formula  space group  method  calculated E$_{gap}$ [eV]  experimental value
Lu$_3$AlO$_6$  R-3  HSE06  6.13  -
Pt$_6$GaSi  I-42m  r2SCAN  0.00  -
L12 Ni$_3$Pd  -  HSE06  0.00  -
CuBa2TeO6  I4/mmm  r2SCAN  1.02  -
Tl$_3$Cu$_3$Ta$_2$S$_8$  C2  r²SCAN+rVV10  1.95  -
TcOCl2  C2/m  HSE06  0.47  -
Rb$_2$NaZrCl$_6$  Fm-3m  r²SCAN+rVV10  0.39  -
Ag2SnTe2  Pm  HSE06  0.63  -
C$_6$H$_{14}$Cl$_2$Na$_2$O$_9$S$_2$  C2/c  HSE06  6.66  -
Rb$_5$ScO$_4$  Pmmn  HSE06  3.12  -
Ni$_7$Pt$_3$  C2/m  HSE06  0.00  -
CoSbSe  Pmn2$_1$  HSE06  0.26  -
Li$_2$MgPb  Fm-3m  HSE06  0.00  -
C10H12N2O  P-1  HSE06  3.64  -
Rb$_2$K$_3$TcO$_6$  C2/m  r2SCAN  1.92  -
Cs$_2$YPaSe$_4$  P2/m  HSE06  0.00  -
YNi$_2$Cu$_4$  I4/mmm  r2SCAN  0.00  -
Cs2NaCo(CN)6  P21/c  HSE06  6.88  -
FrPb$_2$F$_5$  I4/mmm  HSE06  4.73  -
KCu$_7$S$_4$  P1  HSE06  1.46  -
Ag$_3$PdF$_7$  Cm  HSE06  1.77  -
AgPdF$_4$  I4/mcm  r2SCAN  0.00  -
ZnSnAs$_2$  P-4m2  HSE06  0.53  ZnSnAs2 (chalcopyrite, I-42d): band gap 0.73 eV (300 K)
Mg$_3$Zr$_2$Cu$_4$  P-3m1  r2SCAN  0.00  -
Li$_5$TiCl$_8$  Cmmm  HSE06  2.93  -
Li4BaAs2  R-3m  HSE06  1.24  -
TlAuUSe$_3$  Cmcm  HSE06  1.49  -
CsRbMnBr4  P21/m  r²SCAN+U+rVV10  4.07  -
Ba2BiUS6  C2/m  HSE06  2.16  -
BeSeO$_3$·H$_2$O  P2$_1$2$_1$2$_1$  HSE06  6.58  -
TlMnBr$_3$  Pnma  r²SCAN+U+rVV10  2.89  -
GdMo$_2$SbO$_9$  C2/c  HSE06  4.23  -